r2SCAN predicts that Al1 Ca1 Rh1 in Pnma has a V/N of 19.3 Å³ per atom.
r2SCAN predicts that the (102) face of Ge1 Sb7 Zr4 in Pm has a specific surface energy of 0.95 J/m^2.
r2SCAN gives As1 Cu3 S1 Se3 in Cm a bulk modulus of 71 GPa.
r2SCAN predicts that MgPd2In in Fm-3m has a V/N of 16.6 Å³ per atom.
r2SCAN+U gives Ag2GaCrO4 in P2/m a density of 6.95 g/cm3 and an energy above the lowest-energy combination of other phases of 1 meV atom⁻¹.
HSE06 predicts that In1 S3 Sc1 in Cmc2₁ has a calculated energy band gap of 2.67 eV.
r2SCAN predicts that Ge1 Sc5 Se5 in C2/m has an electron-phonon resistivity at 300 K of 28.4 micro-ohm cm.
r2SCAN gives Mg3 Sc4 Zn1 in P4/mmm a density of 3.00 g/cm3, an energy above the lowest-energy combination of other phases of 10 meV atom⁻¹, an E_coh of 2.96 eV per atom and a density of states at the Fermi level of 0.97 per eV per atom.
r2SCAN gives Tb2CTe in R-3m (temperature: 300) a τ_4ph⁻¹/τ_tot⁻¹ for heat-carrying modes (r2SCAN-BTE, T = 300 K) of 13.0 % and a mean free path above which phonons carry half of the heat at 300 K (Boltzmann transport, r²SCAN) of 14.3 nm.
ensemble Monte Carlo (on r2SCAN's valleys corrected by HSE06) gives CdZn3S4 in P-43m a (v_peak − vd(2E_peak))/v_peak for electrons of 34 %, a peak drift velocity vp of electrons of 1.91 10⁷ cm/s, a field E at which electron vd reaches 90% of v_max of 55 kV/cm, a longitudinal electron mobility (∥ E, Monte Carlo) of 490 cm²/(V s), an electric field at peak electron drift velocity of 70 kV/cm and an ensemble-averaged electron energy at a field strength of 100 kV/cm of 0.902 eV.
AMSET without the carriers' screening of phonons (r2SCAN's bands fitted to HSE06's, with spin-orbit coupling) gives Be2 Cd1 Te3 in Cc a POP share of the total hole scattering rate at 900 K (pure crystal) of 94 %, a p-type power factor anisotropy at 900 K (AMSET, best-axis peak over worst-axis value at the same doping) of 1.2, a (S²σ)_max for hole doping along the highest-PF axis (AMSET, T = 900 K) of 17.3 μW/(cm K²), a σ (p = 10¹⁹ cm⁻³, 900 K, AMSET) of 31 S/cm and an AMSET carrier mobility at a p-type doping level of 10¹⁹ cm⁻³ and T = 900 K of 19 cm²/(V s).
r2SCAN's bands fitted to HSE06's (with spin-orbit coupling) predicts that sulvanite Cu3NbSe4 in P-43m has a bandgap of the input band structure (HSE06 with SOC) of 2.13 eV.